Calculated properties

crystal; space group; case; method; number of unpaired electrons in the +1 charge state; number of unpaired electrons in the 0 charge state; number of unpaired electrons in the -1 charge state
monoclinic CsKZrS3; C2/c, no. 15; substitutional Nb on the Zr site; r2SCAN+rVV10 with HSE06 band edges; 0.00; 1; 2